Au2CuSn in R3m, substitutional palladium impurity at the gold site (10-fold site), 1/16 substitution by HSE06 → density of states within about 0.4 eV of the Fermi energy 0.258 states/eV per atom
Zr2Cu2Ga3 in P21/m by TM → density of states within about 0.4 eV of the Fermi energy 0.373 states/eV per atom